First-principles data

crystal, symmetry, system, theory, remark, result
(101)-oriented Al₄CuTi₅ surface, "P4/mmm, no. 123", film thickness 11.1 Å, PBEsol, -, density of states within about 0.2 eV of the Fermi level 1.004 states/eV per atom
(110)-oriented Fe₂MnB surface, "I4̄, no. 82", film thickness 11.8 Å, r²SCAN, -, density of states within about 0.2 eV of the Fermi level 0.600 states/eV per atom; spin polarisation near the Fermi level -18.90 %; largest spin moment on one atom 3.675 μB
Zr2Si, P-62m, "(10-10) surface, 6.3 Å film", HSEsol, -, density of states within about 0.2 eV of the Fermi level 1.080 states/eV per atom
(112̄0)-oriented AlAgCo₂ surface, "P6̄m2, no. 187", film thickness 5.3 Å, HSE06, -, density of states within about 0.2 eV of the Fermi level 0.323 states/eV per atom; spin polarisation near the Fermi level -1.16 %; largest spin moment on one atom 2.032 μB
(001)-oriented Mo₃V₈ surface, "C2/m, no. 12", film thickness 11.3 Å, HSE06, -, density of states within about 0.2 eV of the Fermi level 0.779 states/eV per atom
(001)-oriented NiPd₂ surface, "I4/mmm, no. 139", film thickness 10.9 Å, HSE06, "doubtful: the cells may be in different spin or electronic states, so their differences needn't come from the stated change", density of states within about 0.2 eV of the Fermi level 0.324 states/eV per atom; spin polarisation near the Fermi level -30.66 %; largest spin moment on one atom 1.428 μB
(001)-oriented CuPd₈Si₂ surface, "Immm, no. 71", film thickness 11.4 Å, TASK, -, density of states within about 0.2 eV of the Fermi level 0.333 states/eV per atom
LaScRhSi2, I-4m2, "(100) surface, 8.3 Å film", vdW-DF, -, density of states within about 0.2 eV of the Fermi level 0.750 states/eV per atom
(001)-oriented PtEuGe surface, "P2₁3, no. 198", film thickness 12.9 Å, r²SCAN, -, density of states within about 0.2 eV of the Fermi level 1.454 states/eV per atom; spin polarisation near the Fermi level 72.33 %; largest spin moment on one atom 6.899 μB
(101̄1)-oriented Ir₃Ti surface, "P6₃/mmc, no. 194", film thickness 9.6 Å, LDA, -, density of states within about 0.2 eV of the Fermi level 0.807 states/eV per atom
(101)-oriented Nb₂Ti surface, "I4/mmm, no. 139", film thickness 12.4 Å, HSEsol, -, density of states within about 0.2 eV of the Fermi level 0.892 states/eV per atom
(110)-oriented AgTi₂Zr₃ surface, "P4/mmm, no. 123", film thickness 8.7 Å, PBEsol, -, density of states within about 0.2 eV of the Fermi level 1.490 states/eV per atom
(001)-oriented NiCa₂ surface, "Cmcm, no. 63", film thickness 11.9 Å, HSE06, -, density of states within about 0.2 eV of the Fermi level 0.605 states/eV per atom
La4RuIr, Cmmm, "(010) surface, 14.2 Å film", PBEsol, -, density of states within about 0.2 eV of the Fermi level 0.717 states/eV per atom
Nb₅Te₄, "I4/m, no. 87", -, HSE06, -, density of states within about 0.2 eV of the Fermi level 0.442 states/eV per atom
(101̄0)-oriented AlZn₂Au₄Mg surface, "R3̄m, no. 166", film thickness 6.5 Å, HSE06, -, density of states within about 0.2 eV of the Fermi level 0.302 states/eV per atom